Within PBEsol ΔSCF on r2SCAN+rVV10 geometries, a C atom (in C6H18N3Sn; bonded to 3 H and N; one of 6 alike) of the adsorbed product of the step O-H* + Sn(NMe2)4 → O-Sn(NMe2)3* + HNMe2 on (-111)-oriented monoclinic HfO2 after surface hydroxylation (2.3 × 10¹⁴ terminal and 2.3 × 10¹⁴ bridging OH groups/cm²) (adsorbed at a surface density of 0.76 × 10¹⁴ per cm²) (remark: not checked against measurements; the product may have lower forms) is found to have a core-level C 1s binding-energy shift (relative to C bonded to 3 H and N in gaseous Sn(NMe2)4) of -0.63 eV.
water attack on SiH(SiH3)2-H (a cluster analogue of silicon) with Si–H bond rupture in aqueous media (+6 explicit H2O, pure H2O, associative) was studied in LC-ωPBE-D3(BJ)/SMD//B3LYP-D4 (remark: this method missed its lab check; the change with temperature is unreliable), where its log10 of the Eyring rate per bond in s⁻¹ (80 °C, in pure water) equals -4.8 and its log10 of the Eyring rate per bond in s⁻¹ (160 °C, in pure water) equals -3.1.
An O atom (bonded to 1 In, 1 Ga and 1 Zn; 2.79 Å from the defect) at an O vacancy with one H 2.2 Å away (charge -1; as H on metal; the missing O was bonded to 1 Ga and 2 Zn; the metals nearest to the vacant site are Zn at 1.6 Å, Ga at 1.7 Å, Zn at 1.7 Å, Zn at 2.7 Å and Zn at 3.3 Å) in am-InGaZnO4 was studied in HSE06 on r2SCAN geometries (remark: such values missed their lab check; a learned potential made the glass; it may ionize in a larger cell; metals trap two of the electrons, and in HSE06 such forms are almost never as stable as charge +1), where its quadrupole coupling C_Q of ¹⁷O equals 4.00 MHz.
Within r2SCAN+rVV10, the band of the bend of OH bonded to Si (mixed with the Si-O stretch of OH bonded to Si; motion of the slab's own bonds; the higher in wavenumber of 2 such; 4 modes per cell) on α-cristobalite SiO2(101) slab bearing 4.9 single silanols (≡Si-OH) per square nanometer of surface (1.6 nm² surface cell) (remark: not checked against measurements) is found to have an infrared intensity (per cell, field normal to the surface) of 3.7 km/mol.
a single Bi adatom on θ-TaN(0001), with a full layer of NH in the places of the next N was studied in rev-vdW-DF2 (remark: an idealized termination), where its distance to the nearest H atom (at the easiest hop's saddle) equals 1.87 Å, its height above the clean surface's outermost atom (at the easiest hop's saddle) equals 0.90 Å, its Bader charge (at the easiest hop's saddle) equals 1.09 e and its magnitude of its Hirshfeld spin moment (at the easiest hop's saddle) equals 0.00 μB.
Within ωB97X-D3(BJ), the oxidative addition Co(CH2CHCH2)(CO)2(g) + HI(g) → CoH(CH2CHCH2)I(CO)2(g) (remark: a species has a lower, rearranged form; the path may end in a higher isomer of the product) is found to have a reaction entropy at 298 K and 1 bar of -158.5 J/(mol K) and a zero-point contribution to the reaction enthalpy of 14.2 kJ/mol.
Within BEEF-vdW on rev-vdW-DF2 geometries, an ordered monolayer of the alkyne C20H38 (R-C≡CH → RCC* + ½ H2, R = octadecyl) on clean (110) facet of NiAl (areal density 4.33 nm⁻², 1-molecule supercell) (remark: this kind of calculation missed its lab check; such changes were mostly too negative) is found to have a change in work function on coating of -1.31 eV.
An O atom (bonded to 1 Si at 1.58 Å and 1 Ga at 1.80 Å with an angle of 124°; 3.1 Å from the defect's centre; 1.4 Å into the amorphous SiO2 from the interface at the N face (000-1) of Al0.25Ga0.75N) at an N dangling bond (backed by two Ga and one Al) with O in place of the N (charge 0; 1.1 Å into the Al0.25Ga0.75N from the interface at the N face (000-1) of Al0.25Ga0.75N) in a stack of SiO2 on the polar faces of Al0.25Ga0.75N was studied in HSE06 ΔSCF (remark: atoms' shifts narrowly missed their lab check; one small model of the interface), where its core-level O 1s binding-energy shift (relative to the mean line inside the amorphous SiO2 without the defect) equals -0.86 eV.
Within HSE06, a W atom occupying a Ge lattice site in triclinic Ge4Se3S (P-1) (ordered alloy, Wyckoff position 2i with 1 S and 2 Se neighbors at an average distance of 2.53 Å) (remark: spin-orbit coupling matters here, and is left out; less sure for a partly filled d or f shell) is found to have a transition level above valence band (+1/0) of 0.73 eV, a transition level below conduction band (+1/0) of 0.73 eV, a transition level above valence band (0/-1) of 0.99 eV and a transition level below conduction band (0/-1) of 0.48 eV.
Within B2GP-PLYP-D3(BJ)//ωB97X-D3(BJ), the gas-phase dissociative electron attachment e⁻ + PdMe2(PMe3) → PdMe(PMe3) + CH3⁻ (remark: not checked against measurements) is found to have a thermochemical threshold energy at 0 K of 2.20 eV.
Within LAK on r2SCAN geometries, an O atom (of a hydroxyl; neighbours Ga at 2.06 Å (which has 6 O), Zn at 2.07 Å (4 O), Ga at 2.25 Å (5 O); H at 0.971 Å; 0.97 Å from the defect) at interstitial H (charge +1; as a hydroxyl; nearest metals Ga at 2.3 Å, Zn at 2.3 Å, Ga at 2.6 Å, Ga at 2.7 Å and Ga at 2.8 Å) in amorphous Ga-Zn mixed oxide with a molar Ga-to-Zn ratio of 5:1 (remark: such values missed their lab check; a learned potential made the glass; includes a lasting rearrangement of the glass) is found to have a quadrupole coupling C_Q of ¹⁷O of -6.74 MHz and a field-gradient asymmetry η of 0.44.
The band of the antisymmetric Si-C stretch of C bonded to four Si (mixed with the rock of SiH3 bonded to C; one mode per cell) at the reacting site after the step SiH4(g) → SiH3* + H* (at the two atoms of one dimer (bare Si and bare C)) on silicon (001) (clean, 2x1 reconstruction) (2.4 nm² surface cell) was studied in rev-vdW-DF2 (remark: another conformer than in r2SCAN+rVV10; the product may have lower forms), where its mean length of the stretching bonds equals 1.951 Å.
A C atom (bonded to 3 H and O; one of 3 alike) of intact adsorbed SiPh(OMe)3 on bare Mo(110) slab (adsorbed at a surface density of 0.65 × 10¹⁴ per cm²) was studied in PBEsol ΔSCF on r2SCAN+rVV10 geometries (remark: not checked against measurements), where its core-level C 1s binding-energy shift (relative to C bonded to 3 H and O in gaseous SiPh(OMe)3, after adding the adsorbate-free surface's work function) equals -0.79 eV.
A Zn atom (bonded to 3 O at 1.89 to 1.94 Å) in amorphous In-Zn mixed oxide with a molar In-to-Zn ratio of 2:1 (sample 3, generated by quenching, no defect introduced) was studied in HSE06 on r2SCAN geometries (remark: such values missed their lab check; a learned potential made the glass), where its quadrupole coupling C_Q of ⁶⁷Zn equals 51.6 MHz.
An Al atom (in CH4AlO; bonded to O and C, and to 2 O of the surface) of the adsorbed product of the step O-AlMe2* + H2O → O-AlMe(OH)* + CH4 (earlier: AlMe3 monomer binds at O-H and loses Me as CH4) on hydroxylated hexagonal La2O3(0001) (10.0 OH/nm²) (adsorbed at a surface density of 0.83 × 10¹⁴ per cm²) was studied in PBEsol ΔSCF on r2SCAN+rVV10 geometries (remark: its lab check passed, but had no case like this; one of several forms of this termination; the surface is metastable, as it has a lower form; its calibration, in a metal, may not carry over; the product may have lower forms; a little less sure, as it converged slowly), where its core-level Al 2p3/2 binding energy (from the vacuum level of the adsorbate-free surface, calibrated to one measured line) equals 76.87 eV.
A Pt atom occupying an Al lattice site in wurtzite AlN (total spin moment of 2 μB in the -1 charge state and 1 μB in the -2 charge state) was studied in r2SCAN, where its mass-weighted displacement ΔQ between the charge states (-1/-2) equals 4.65 amu^½ Å and its largest displacement of an atom between the charge states (-1/-2) equals 0.31 Å.
Within r2SCAN, a K atom occupying a Ga lattice site in beta-Ga2O3 (C2/m) (defect charge -2, Ga site with CN = 6, host d(Ga–O) = 1.94–2.07 Å) (remark: such values missed their lab check, which had only other elements) is found to have an initial-state Ga 2p binding-energy shift from the perfect crystal (mean over 2 atoms 3.1 Å from the defect's centre, the lower in value of 2 sorts there) of -0.89 eV, an initial-state Ga 2p binding-energy shift from the perfect crystal (mean over 2 atoms 3.1 Å from the defect's centre, the higher in value of 2 sorts there) of -0.72 eV, an initial-state Ga 2p binding-energy shift from the perfect crystal (mean over 2 atoms 3.3 Å from the defect's centre, the lower in value of 2 sorts there) of -0.81 eV, an initial-state Ga 2p binding-energy shift from the perfect crystal (one atom 3.3 Å from the defect's centre, the higher in value of 2 sorts there) of -0.67 eV and an initial-state Ga 2p binding-energy shift from the perfect crystal (mean over 2 atoms 3.4 Å from the defect's centre) of -0.90 eV.
Within r2SCAN, lateral O diffusion within the coincidence-lattice interface of Ir(111) on N-terminated TiN(111) (16:13 heterointerface supercell, azimuthal angle 13.9°, misfit strain of 0.8% and 0.8% accommodated in TiN) (remark: this method missed its lab check; an idealized interface; metastable, as the host can rebuild around the defect; some host atoms leave their sites in the lowest form) is found to have an energy of the interstitial O above the most stable state of O there of 0.00 eV.
Within RPBE//rev-vdW-DF2, the reaction Ru(EtCp)2* → Ru(cyclo[C(CH2CH3)CCHCHCH])(EtCp)* + H* on Ru(10-15) precovered with 1.2 (EtCp) per nm² (supercell area of 1.69 nm²) (remark: an adsorbate's ring lies on the surface, and has nearly left its metal; an adsorbed state may be short-lived; the reactant is unbound in this method, so this means little) is found to have an activation barrier from the adsorbed reactant of 0.87 eV.
Rhodium on an osmium site at an I2-type (0001) stacking fault in hexagonal Os (P6_3/mmc) was studied in r2SCAN, where its Bader charge of Rh (on the site nearest the fault plane) equals -0.12 e, its distance from Rh to its nearest atom (on the site nearest the fault plane) equals 2.687 Å, its Bader charge of Rh (far from the fault) equals -0.12 e, its distance from Rh to its nearest atom (far from the fault) equals 2.684 Å and its relaxation volume (far from the fault) equals -0.3 Å³.
Brittle cleavage parallel to the (211) crystallographic plane of cubic LiF (Fm-3m) (both surfaces Li–F terminated, initial interplanar distance 0.81 Å at the cleavage plane) was studied in r2SCAN (remark: on a k-mesh that may miss the band edges), where its theoretical band gap (at a rigid opening of 0.15 Å) equals 10.07 eV, its theoretical band gap (at a rigid opening of 0.3 Å) equals 9.63 eV, its theoretical band gap (at a rigid opening of 0.45 Å) equals 9.09 eV, its theoretical band gap (at a rigid opening of 0.6 Å) equals 8.50 eV, its theoretical band gap (at a rigid opening of 0.68 Å) equals 8.18 eV and its theoretical band gap (at a rigid opening of 0.8 Å) equals 7.70 eV.
One N2 molecule in glassy SiO_x at x = 1.5 (Si44O66 structural model) (at one cell's bottleneck, in a ring of 7 Si and 7 O atoms, centred 2.27 Å from the nearest atom of the undisturbed glass, closest contact N to O 2.54 Å, at the transition state) was studied in r2SCAN+rVV10 (remark: the glass is a bond-switching model; the top is approximate, as no saddle converged), where its harmonic wavenumber of the guest with the glass held still (highest mode) equals 2480 cm-1, its harmonic wavenumber of the guest with the glass held still (2nd highest mode) equals 300 cm-1, its harmonic wavenumber of the guest with the glass held still (3rd highest mode) equals 280 cm-1, its harmonic wavenumber of the guest with the glass held still (4th highest mode) equals 160 cm-1 and its harmonic wavenumber of the guest with the glass held still (5th highest mode) equals 140 cm-1.
Within r2SCAN ΔSCF on r2SCAN+rVV10 geometries, a surface N atom (bonded to 2 Si, and to W of the adsorbate; 0.3 Å below the adsorbate-free surface's top heavy atom; one of 2 alike) beside the adsorbed product of the step WF5* → WF4* + F* (earlier: WF6 dissociates at its bond to F) on clean (0001) surface of β-Si3N4 (adsorbed at a surface density of 0.67 × 10¹⁴ per cm²) (remark: its lab check passed, but had no case like this; the surface is metastable, as it has a lower form; the product may have lower forms) is found to have an initial-state part of the N 1s shift (relative to the substrate's own line) of 1.07 eV.
Within RPBE, hexagonal Ti2AlC (P6_3/mmc) (Mn+1AXn (MAX) phase, pulled along [0001], remaining stress components fully relaxed) (remark: not checked against measurements) is found to have an engineering tensile strain at the peak stress of 22.5 %.
A surface N atom (bonded to 3 Ga, and to Si of the adsorbate; 0.1 Å above the adsorbate-free surface's top heavy atom) beside reacted SiH(NMe2)3 (split into C4H13N2Si (on Ga and N) and C2H6N (on Ga)) on bare (10-10) face of GaN (adsorbed at a surface density of 1.01 × 10¹⁴ per cm²) was studied in r2SCAN ΔSCF on r2SCAN+rVV10 geometries (remark: its lab check passed, but had no case like this; other products may be lower), where its core-level N 1s binding energy (from the vacuum level of the adsorbate-free surface, calibrated to one measured line) equals 402.32 eV, its core-level N 1s binding-energy shift (relative to the substrate's own line) equals 0.53 eV, its initial-state part of the N 1s shift (relative to the substrate's own line) equals 0.23 eV and its final-state (screening) part of the N 1s shift (relative to the substrate's own line) equals 0.30 eV.
Within r2SCAN, Rh in solid solution in trigonal V2N (P-31m) (rich limits from the elemental reference phases or the onset of spontaneous vacancy formation, neglecting secondary compound phases) (remark: not checked against measurements) is found to have an equilibrium activation energy of diffusion as an interstitial, from its most stable site (V-rich) of 4.16 eV and an equilibrium activation energy of diffusion as an interstitial, from its most stable site (N-rich) of 5.80 eV.
Cl on O's site in amorphous In-Ga oxide (In:Ga = 1:5) (at an O site originally bonded to Ga at 1.83 Å, Ga at 1.95 Å, Ga at 1.95 Å) was studied in HSE06 (relaxed in HSE06) (remark: a learned potential made the glass; not checked against measurements; one site in one model; includes a lasting rearrangement of the glass), where its Fermi level, counted upwards from the conduction band minimum, at which the ion takes two electrons and parts into a neutral O vacancy and a distant ion (charge +1) equals 1.01 eV.
Within r2SCAN, a Ta atom occupying an Al lattice site in corundum (Al2O3) (net spin moment: 1 μB for charge -3, 0 μB for charge -4, metastable defect configuration for charge -4) (remark: one charge is never the lowest (negative U); one charge would lose its carrier to a band; such values missed their lab check) is found to have a relaxation energy (charge -3, from the geometry of charge -4) of 1.24 eV, a Huang Rhys factor (charge -3, from the geometry of charge -4) of 25, an effective phonon energy (charge -3, along the -3/-4 configuration coordinate) of 39 meV, a relaxation energy (charge -4, from the geometry of charge -3) of 1.14 eV, a Huang Rhys factor (charge -4, from the geometry of charge -3) of 23 and an effective phonon energy (charge -4, along the -3/-4 configuration coordinate) of 37 meV.
Within HSE06-D3(BJ)//r2SCAN+rVV10, a neutral B atom on Ga's site in clean (110) surface of GaAs (1.35 nm² supercell) (remark: r2SCAN+rVV10 missed its lab check) is found to have a segregation energy from the sixth atomic layer to the top atomic layer (negative if favourable) of -0.08 eV, a segregation energy from the sixth atomic layer to the second atomic layer (negative if favourable) of -0.13 eV, a segregation energy from the sixth atomic layer to the third atomic layer (negative if favourable) of -0.06 eV and a segregation energy from the sixth atomic layer to the fourth atomic layer (negative if favourable) of -0.03 eV.
Within HSEsol, Be on Si's site next to Be on Si's site in 4H-SiC (P63mc) (in its lowest form at each charge) (remark: not checked against measurements) is found to have a lowest principal value of the elastic dipole (positive if it expands the crystal) (charge -1, Fermi level at the valence band top) of -6.1 eV, a middle principal value of the elastic dipole (positive if it expands the crystal) (charge -1, Fermi level at the valence band top) of -2.0 eV and a highest principal value of the elastic dipole (positive if it expands the crystal) (charge -1, Fermi level at the valence band top) of 5.9 eV.
A vacant O site paired with a Ga atom occupying a Hf lattice site in HfZrO4 (Pc) (polar orthorhombic phase, Hf and Zr in alternate (001) planes, charge 0, spin 1/2, on the O site with 2 Hf and 1 Zr at a mean 2.11 Å, about C1 symmetry, nucleus: Zr with 6 O at 2.01 to 2.19 Å, 3.98 Å from the atom with the most spin) was studied in HSE06 (remark: this charge is never the stable one), where its quadrupole coupling eQVzz/h of ⁹¹Zr equals -73.7 MHz, its field-gradient asymmetry η equals 0.19, its net spin on the atom (in its Voronoi cell) equals 0.069 electrons, its net s spin on the atom (in its PAW sphere) equals 0.005 electrons, its net p spin on the atom (in its PAW sphere) equals 0.002 electrons and its net d spin on the atom (in its PAW sphere) equals 0.021 electrons.
Within HSE06 on r2SCAN geometries, an H atom (neighbours Ga at 1.60 Å (which has 4 O); nearest O at 2.68 and 2.69 Å) at an O vacancy holding one H (charge +1; as H on metal; the missing O was bonded to 2 Ga; nearest metals Ga at 1.8 Å, Ga at 2.4 Å, Zn at 2.7 Å, Ga at 2.9 Å and Zn at 3.0 Å) in amorphous indium gallium zinc oxide with an atomic ratio of In:Ga:Zn = 1:4:1 (remark: such values missed their lab check, which had only other elements; a learned potential made the glass) is found to have a quadrupole coupling C_Q of ²H of 0.067 MHz and a field-gradient asymmetry η of 0.08.